Simulation summary

r²SCAN run on moganite (silica), -1.6% biaxial strain in the (010) plane finished: electron effective mass = 0.49 m₀ [lab value: SiO2 (amorphous): electron mass 0.5 m_e (film, tunnelling effective mass, thermally grown thin oxide, Fowler-Nordheim tunnelling)]
r2SCAN+D3(BJ) run on C9H5N (#2), at 1 GPa (remark: doubtful) finished: electron effective mass = 2.38 m₀